First-principles data

HSE06+D3(BJ) gives a regular Sn-Al bond with added F near the interface of amorphous Al2O3 on SnO(001) (0.7 Å into the SnO from interface 1) (remark: one site in one model; the passivant doesn't stay bonded at the defect; not checked against measurements) a binding energy with respect to free atomic fluorine (positive if favorable) for a Fermi level at the SnO valence band edge of 4.22 eV, a F binding energy E$_b$ (free-atom reference, positive if bound, E$_F$ at SnO midgap) of 4.34 eV and a fluorine binding energy referenced to the isolated atom in the n-type limit (Fermi energy at the CBM of SnO, positive if favorable) of 4.46 eV.

DFT (r2SCAN) predicts that an O atom (bonded to 3 In at 2.08 to 2.24 Å) in amorphous indium gallium zinc oxide with an atomic ratio of In:Ga:Zn = 10:1:1 (no defects, quench #5) (remark: such values missed their lab check; a learned potential made the glass) has a C_Q (e²qQ/h) of ¹⁷O of 6.01 MHz and an asymmetry parameter of the nuclear quadrupole interaction of 0.75.

r²SCAN with a full core hole predicts that an O atom (neighbours Zn at 1.94 Å (which has 4 O), Zn at 1.97 Å (4 O), Zn at 1.98 Å (4 O), Zn at 2.05 Å (3 O); 2.85 Å from the defect) at an O vacancy (charge 0; the missing O was bonded to 4 Zn; nearest metals Zn at 1.3 Å, Zn at 1.7 Å, Zn at 1.8 Å, Zn at 2.9 Å and Zn at 3.5 Å) in amorphous Ga-Zn oxide (Ga:Zn = 1:5) (1 eV broadening, energy scale calibrated to ZnO's measured peak) (remark: such values missed their lab check; a learned potential made the glass) has an oxygen K-edge photoabsorption onset (defined by σ reaching 0.25 Mb) of 532.07 eV, a normalized first moment of the O K-edge XAS spectrum over 528–548 eV of 538.69 eV, a 1st peak energy in O K-XANES (of 2 peaks) of 534.6 eV and an energy of the 2nd of 2 maxima in the oxygen K-edge X-ray absorption spectrum of 543.6 eV.

DD-RSH-CAM gives a $\mathrm{Bi_{Mo}}$ center in rhombohedral MoS$_2$ (remark: spin-orbit coupling matters here, and is left out; a charge may not be stable; this method missed its lab check) a (−/2−) charge transition level above the VBM of 1.10 eV and a (−/2−) charge transition level below the CBM of 0.22 eV.

PBEsol on r²SCAN geometries predicts that a $\mathrm{Sc_{Au}}$ center in AuAl$_2$ (space group Fm$\bar{3}$m, No. 225) (remark: not checked against measurements) has a dissolution energy of Sc with elemental bulk Sc and Au as reference states of 2.97 eV.

DFT (r2SCAN) predicts that an O atom (bonded to 1 In and 2 Ga; 3.46 Å from the defect) at interstitial H (charge -1; as a hydroxyl; nearest metals Ga at 2.3 Å, In at 2.6 Å, In at 2.7 Å, Ga at 2.7 Å and Ga at 2.7 Å) in amorphous InGaO_x (In/Ga = 1/1) (remark: not checked against measurements; a learned potential made the glass; metals trap two of the electrons, and in HSE06 such forms are almost never as stable as charge +1; includes a lasting rearrangement of the glass; without the cell's charged background, about 0.2 eV higher per unit of positive charge; with the core hole its sign may differ) has a ΔE$_B$(O 1s, initial state) with respect to the pristine-film O average of -0.65 eV and an O 1s binding energy shift in the initial-state approximation, relative to the same atom without the defect of -0.26 eV.

r²SCAN with HSE06 band edges predicts that a $\mathrm{Au_{Al}}$ center in YAG (Y$_3$Al$_5$O$_{12}$) (space group Ia$\bar{3}$d, No. 230) (Wyckoff position 24d, 4 O neighbors, mean distance 1.77 Å, chemical potentials referenced to the elemental phases (Δμ$_i$ = 0)) (remark: not checked against measurements) has a midgap formation energy of 10.28 eV and a ground-state defect charge for E$_F$ − E$_V$ = E$_g$/2 of -1 e.

r²SCAN on r²SCAN+rVV10 geometries gives a Pbcn Hf$_{0.5}$Zr$_{0.5}$O$_2$ (101) slab in vacuum (8 cation layers) (pristine surface, alternating planes of hafnium and zirconium, indexed using lattice parameters 4.9, 5.7 and 5.2 Å) (remark: not checked against measurements; it may have no barrier to the lower form; only metastable) a magnitude of the vacuum potential step across the slab of 0.06 eV.